Calculated properties

According to GGA-PBEsol, a substitutional scandium impurity at the calcium site (ScCa) (18-fold site) in monoclinic Ca$_3$Au$_9$Sn$_2$ in C2/m (1 in 6) has a density of states within about 0.4 eV of the Fermi energy of 0.397 states/eV per atom.
At the r²SCAN level, the (100) surface of H2V2O5 in C2/m (6.0 Å film) shows an E$_{vac}$ − E$_{CBM}$ of 4.94 eV.
According to HSE, trigonal Ni$_2$Ag$_2$In$_5$Bi in P3m1 (remark: doubtful: it includes the strain energy of another functional's geometry) has a ΔH$_f$ of -0.03 eV atom⁻¹.
According to PET-OMAD-S (machine-learned potential), a (100)-oriented orthorhombic Y$_3$Sn$_7$ surface in Cmmm (6.5 Å film) (remark: doubtful: the cells may differ in a second way, such as a distortion that only some of them made, so their differences needn't come from the stated change) has a surface energy γ of 0.93 J m⁻².
At the r²SCAN level, CaTaPd6 in P4/mmm shows a cell parameter a of 3.997 angstrom and a c lattice constant of 8.050 angstrom.
According to r²SCAN, AuSnSb in R3 has a cell parameter a of 13.72 angstrom and a c lattice constant of 16.87 angstrom.
At the PBEsol+DMFT level, a substitutional tungsten impurity at the chromium site (WCr) in tetragonal CrAl$_3$ in I4/mmm (1 in 8) shows a highest long-lived on-site d-electron moment in the paramagnetic (PM) phase of 1.912 μ_B and a highest instantaneous on-site magnetic moment of the d electrons of 2.602 μ_B.
According to PBEsol+DMFT, a (110) slab of MnCoPtGa (about 8 Å thick, with Ir for the outermost Co) has a highest long-lived on-site d-electron moment in the paramagnetic (PM) phase of 3.921 μ_B and a highest instantaneous on-site magnetic moment of the d electrons of 4.024 μ_B.